Computed values

Formula & Symmetry & System & Functional & Remark & Result \\
\hline
gas-phase SiH4 oxidative addition at (acac)Ir(COD) forming (acac)IrH(SiH3)(COD) & - & acac: acetylacetonate, cod: 1,5-cyclooctadiene & transition-state theory with Eckart tunneling on ωB97M-V//ωB97X-D3(BJ) & this method missed its lab check on rates; may be far slower at low pressure & base-10 logarithm of the high-pressure-limit probability of reaction per collision at 100 °C -8.3; base-10 logarithm of the high-pressure-limit probability of reaction per collision at 200 °C -7.5; base-10 logarithm of the high-pressure-limit probability of reaction per collision at 300 °C -7.0; base-10 logarithm of the high-pressure-limit probability of reaction per collision at 400 °C -6.6 \\
gas-phase reaction BFCl2 → BFCl + Cl & - & - & ωB97M(2)//PBE0-D3(BJ) & not checked against measurements & bond dissociation energy at 298 K (as an enthalpy) 505.3 kJ/mol \\
single Ne atom on free-standing single-layer 1H-WS2 with a monovacancy in the upper S plane & - & - & transition-state theory on HSE06-D3(BJ) on r2SCAN+rVV10 geometries & not checked against measurements; rough, by a factor of ten or more; no tunnelling & log₁₀ of the per-pore translocation rate in s⁻¹ from gas at 25 °C and 1 bar -155.3; log₁₀ of the per-pore translocation rate in s⁻¹ from gas at 400 °C and 1 bar -65.5 \\
GaInZnO4 & R3m, #160 & Cr dopant on a Ga site (CrGa) & r2SCAN with HSE06 band edges & such peaks were too low in GaN; this method missed its lab check on levels & E_em (radiative h⁺ capture, initial charge 0) 1.00 eV \\